Simulation summary

Formula	System	Method	Instantaneous restoring force experienced by N at time 5.43 fs [eV/Å]	Instantaneous restoring force experienced by N at time 10.38 fs [eV/Å]	Instantaneous restoring force experienced by N at time 15.91 fs [eV/Å]	Instantaneous restoring force experienced by N at time 23.6 fs [eV/Å]	Instantaneous restoring force experienced by N at time 35.5 fs [eV/Å]	Instantaneous restoring force experienced by N at time 50.67 fs [eV/Å]
bare cubic TaN(100)	recoil ejection of N from the surface, N recoil of 10.02 eV, one trajectory, polar 25° from the outward normal, azimuth random among open directions, N outermost with 5 bonds to surface Ta atoms, 0.77 nm² cell, 0 K	r²SCAN molecular dynamics	2.04	3.84	4.51	3.17	1.47	0.71